Computed values

[r2SCAN on r2SCAN+rVV10 geometries] 4H-SiC(0001):OH (all top Si atoms singly terminated), surface O atom (bonded to H and Si, and to Al of the adsorbate; donating an H bond to O; 0.1 Å above the adsorbate-free surface's top heavy atom) beside intact adsorbed AlEt3, adsorbed at an areal density of 1.02/nm² (remark: an idealized termination): Bader charge on O in the ground state = -1.56 e, net Bader charge of the core-ionized oxygen atom, core-hole charge included = -0.98 e
[r2SCAN on r2SCAN+rVV10 geometries] amorphous SiO2 surface at a coverage of 4.1 OH per nm², O atom (in a molecule with no bond to the surface; bonded to C; accepting 2 H bonds from O) of intact adsorbed tBuCOOH, adsorbed at an areal density of 0.69/nm² (remark: one small patch, and a learned potential made the glass; the surface is metastable, as it has a lower form): Bader charge on O in the ground state = -1.25 e, net Bader charge of the core-ionized oxygen atom, core-hole charge included = -0.71 e, adsorbate's uptake of Bader electrons in response to core ionisation (overstates the charge transfer) = 0.11
[r2SCAN meta-GGA] monoclinic hafnia, V_{O}, charge state +2, at the O site coordinated by 3 Hf at 2.04–2.14 Å: Bader partial charge q on one oxygen atom lying 3.0 Å from the defect center = -1.36 e, Bader partial charge q on one oxygen atom lying 3.3 Å from the defect center = -1.35 e, Bader partial charge q on one hafnium atom lying 3.6 Å from the defect center = 2.65 e, average Bader charge of 2 O atoms 3.6 Å from the defect center = -1.35 e, Bader partial charge q on one oxygen atom lying 4.1 Å from the defect center = -1.32 e, Bader partial charge q on one oxygen atom lying 4.2 Å from the defect center = -1.33 e
[r2SCAN meta-GGA] InGaZnO4 (IGZO) in P2/m, monoclinic, Sn_{Ga}, Ga and Zn ordered in rows, charge +1, atom: O with 1 Ga at 1.92 Å, 2 Zn at 2.04 Å and 1 Sn at 2.12 Å, 2.1 Å from the defect: ground-state Bader charge of O = -1.30 e, Δq_Bader(O) relative to the pristine bulk = 0.00 e
[r2SCAN on r2SCAN+rVV10 geometries] hydroxylated (-111) surface of monoclinic ZrO2 with 4.5 bridging OH groups per nm², surface O atom (bonded to H, O and Zr; donating an H bond to F; 0.2 Å above the adsorbate-free surface's top heavy atom) beside reacted F2 (split into 2 × F (on Zr)), adsorbed at an areal density of 0.75/nm² (remark: other products may be lower; less sure, as electrons probably drifted into a level that the hole pulls down): net Bader charge of the core-ionized oxygen atom, core-hole charge included = -0.46 e
[r2SCAN meta-GGA] alpha-Al2O3 in R-3c, Si on Al's site next to interstitial O, charge -1: Bader partial charge q on one oxygen atom lying 0.5 Å from the defect center = -1.66 e, Bader partial charge q on one aluminum atom lying 1.5 Å from the defect center = 2.50 e, Bader partial charge q on one oxygen atom lying 1.9 Å from the defect center = -1.67 e, Bader partial charge q on one aluminum atom lying 2.0 Å from the defect center = 2.52 e, Bader partial charge q on one aluminum atom lying 2.1 Å from the defect center = 2.51 e, Bader partial charge q on one oxygen atom lying 2.3 Å from the defect center = -1.66 e
[r2SCAN meta-GGA] HfZrO4 (HZO) in Pc, monoclinic, O_{i}-O_{i} complex, polar orthorhombic phase, Hf and Zr in alternate (001) planes, charge 0, on the O site with 2 Zr at 2.04 to 2.16 Å and 1 Hf at 2.13 Å, atom: O with 1 O at 1.46 Å, 2 Zr at 2.10 to 2.14 Å and 1 Hf at 2.66 Å, part of the defect: ground-state Bader charge of O = -0.71 e
[r2SCAN on r2SCAN+rVV10 geometries] bare, unpassivated (100) MgO, surface O atom (bonded to 4 Mg, and to Zr of the adsorbate; 0.5 Å above the adsorbate-free surface's top heavy atom) beside intact adsorbed ZrCl4, adsorbed at an areal density of 0.71/nm² (remark: a bond of the surface opens): Bader charge on O in the ground state = -1.43 e, net Bader charge of the core-ionized oxygen atom, core-hole charge included = -0.87 e
[r2SCAN on r2SCAN+rVV10 geometries] p(2×2) asymmetric-dimer reconstruction of clean Si(100), O atom (in ClMoO2; bonded to Mo, and to Si of the surface) of the adsorbed product of the step MoO2Cl2 → MoO2Cl* + Cl*, adsorbed at an areal density of 0.85/nm² (remark: the product may have lower forms; less sure, as electrons probably drifted into a level that the hole pulls down): net Bader charge of the core-ionized oxygen atom, core-hole charge included = -0.84 e, adsorbate's uptake of Bader electrons in response to core ionisation (overstates the charge transfer) = 0.42
[r2SCAN on r2SCAN+rVV10 geometries] Ru(0001), with a quarter layer of O in hcp hollows (2×2), O atom (bonded to 3 Ru of the surface; one of 2 alike) of reacted O2 (split into 2 × O (on Ru)), coverage 0.99 per nm² (remark: other products may be lower): Bader charge on O in the ground state = -0.77 e, net Bader charge of the core-ionized oxygen atom, core-hole charge included = -0.61 e, adsorbate's uptake of Bader electrons in response to core ionisation (overstates the charge transfer) = 0.85
[r2SCAN meta-GGA] cubic indium(III) oxide, Si_{In}-Mg_{In} complex, charge 0, on the In site with 6 O at 2.13 to 2.23 Å, atom: O with 1 Si at 1.66 Å and 2 In at 2.36 Å, 1.7 Å from the defect: ground-state Bader charge of O = -1.52 e, Δq_Bader(O) relative to the pristine bulk = -0.23 e
[r2SCAN meta-GGA] anatase titanium dioxide in I41/amd, tetragonal, V_{O}, charge state +2: Bader partial charge q on one oxygen atom lying 4.3 Å from the defect center = -1.17 e, average Bader charge of 2 O atoms 4.9 Å from the defect center = -1.12 e, Bader partial charge q on one titanium atom lying 5.0 Å from the defect center = 2.32 e
[r2SCAN meta-GGA] wurtzite ZnO in P63mc, Bi on Zn's site, charge +3: average Bader charge of 4 O atoms 2.1 Å from the defect center = -1.16 e, Bader partial charge q on one oxygen atom lying 2.3 Å from the defect center = -1.22 e, average Bader charge of 3 Zn atoms 3.2 Å from the defect center = 1.28 e, average Bader charge of 6 Zn atoms 3.4 Å from the defect center = 1.28 e, Bader partial charge q on one zinc atom lying 3.5 Å from the defect center = 1.28 e, Bader partial charge q on one zinc atom lying 5.3 Å from the defect center = 1.23 e
[r2SCAN meta-GGA] ZrSiO4 in I41/amd, vacancy of Zr, charge -2, atom: O with 1 O at 1.49 Å, 1 Si at 1.71 Å and 1 Zr at 2.38 Å, 2.3 Å from the defect: ground-state Bader charge of O = -0.85 e, Δq_Bader(O) relative to the pristine bulk = 0.63 e
[r2SCAN on r2SCAN+rVV10 geometries] bare TiN(100), O atom (bonded to C and Si, and to Ti of the surface) of intact adsorbed SiMe3(OMe), coverage 0.86 per nm² (remark: the hole is probably overscreened in this small cell): net Bader charge of the core-ionized oxygen atom, core-hole charge included = -0.83 e, adsorbate's uptake of Bader electrons in response to core ionisation (overstates the charge transfer) = 0.50
[r2SCAN meta-GGA] amorphous HfO2 between TiN(001) electrodes with 5.2 more O per nm², O atom (bonded to 1 Ti at 1.87 Å and 2 Hf at 2.18 to 2.20 Å; 2.8 Å from the defect's centre; 2.1 Å into the amorphous HfO2 from the electrode's outer plane) at Cl on N's site (in the electrode's outer plane) in a stack (remark: one small model of the interface; the stack has a lower, rebuilt form; includes a wider rearrangement of the stack; atoms move off their sites): Bader charge on O in the ground state = -1.26 e, number of electrons gained by the core-ionized atom in bands within ~1 eV of E_F = 0.00